Simulation summary

Formula, Space group, Case, Functional, Remark, Result
monoclinic ZrO2, "P21/c, No. 14", "hafnium at the zirconium position next to silicon at the zirconium position, charge -1, spin 1/2, about C1 symmetry, nucleus: Zr with 7 O at 2.03 to 2.31 Å, 2.93 Å from the atom with the most spin", r2SCAN on HSE06 geometries, -, quadrupole coupling eQVzz/h of ⁹¹Zr -24.4 MHz; net spin on the atom (in its Voronoi cell) 0.002 electrons
ordered Hf0.5Zr0.5O2, "Pc, No. 7", "silicon at the hafnium position next to tungsten at the hafnium position, polar orthorhombic phase, Hf and Zr in alternate (001) planes, charge -1, spin 3/2, about C1 symmetry, nucleus: Zr with 7 O at 2.05 to 2.28 Å, 3.42 Å from the atom with the most spin", DD-PBE0 on HSE06 geometries, not checked against measurements, quadrupole coupling eQVzz/h of ⁹¹Zr 14.2 MHz